- NiVO4 in Imma, -1.2% biaxial strain in the (001) plane: r²SCAN largest spin moment on one atom 0.871 μB, energy relative to the unstrained cell 5.517 meV/atom, mean in-plane stress, positive in tension -7.309 GPa
- CsRbOsCl4Br2 in I-4m2, No. 119: r²SCAN largest spin moment on one atom 1.321 μB
- Eu2H3Cl in P-3m1, +1.6% biaxial strain in the (0001) plane: LDA+U largest spin moment on one atom 6.740 μB
- CsTiSe2 in C2/c, No. 15, (100) biaxial strain, ε = -1%: WC largest spin moment on one atom 1.035 μB
- V2OH2F2 in C2/c, No. 15, [010]–[001] shear strain: +3.6%: r²SCAN largest spin moment on one atom 1.563 μB, energy relative to the unstrained cell 3.003 meV/atom, shear stress 2.447 GPa
- VCl3 (vanadium(III) chloride) in C2/m, No. 12: HSE06+D3(BJ) largest spin moment on one atom 1.834 μB
- Sr4CrFeO6 in C2/m, No. 12, -1.6% uniaxial strain parallel to [001]: LDA largest spin moment on one atom 3.280 μB
- Cs2MnF5 in P4/mmm, No. 123, +1.5% (001) biaxial strain, out-of-plane dimension fixed: HSE (remark: not the ground state) largest spin moment on one atom 3.771 μB